formation of the CF2Br⁺/H⁻ ion pair in electron collisions with free CHF2Br molecules / r2SCAN-D4//ωB97X-D3(BJ) (remark: not checked against measurements) / thermochemical onset at 0 K: 11.77 eV
dissociative electron capture by gaseous MoO2HCl to give Mo(O)HCl⁻ and atomic oxygen / r2SCAN-D4//ωB97X-D3(BJ) (remark: not checked against measurements) / thermochemical onset at 0 K: 5.02 eV
gas-phase dissociative ionization e⁻ + GePhCl3 → GePhCl2⁺ + Cl + 2 e⁻ / B2GP-PLYP-D3(BJ)//ωB97X-D3(BJ) (remark: not checked against measurements) / thermochemical onset at 0 K: 11.11 eV
gas-phase ion-pair formation e⁻ + TiCp(NH2) → Ti(NH2)⁺ + Cp⁻ + e⁻ / r2SCAN-D4//ωB97X-D3(BJ) (remark: not checked against measurements) / thermochemical onset at 0 K: 8.95 eV
e + SnFCl2 → F + SnCl2+ + 2e (dissociative ionization, gas phase) / PBE0-D3(BJ)//ωB97X-D3(BJ) (remark: not checked against measurements) / thermochemical onset at 0 K: 12.68 eV
the gas-phase dissociative ionization e⁻ + MoF5 → MoF4⁺ + F + 2 e⁻ / ωB97M-V//ωB97X-D3(BJ) (remark: not checked against measurements) / thermochemical onset at 0 K: 13.51 eV
fragmentation of gaseous B(SiCl3)Cl2 into BCl2 and SiCl3⁻ upon electron capture / r2SCAN-D4//ωB97X-D3(BJ) (remark: not checked against measurements) / thermochemical onset at 0 K: 0.71 eV
e + ZrO(OH) → O + Zr(OH)+ + 2e (dissociative ionization, gas phase) / PBE0-D3(BJ)//ωB97X-D3(BJ) (remark: not checked against measurements) / thermochemical onset at 0 K: 13.72 eV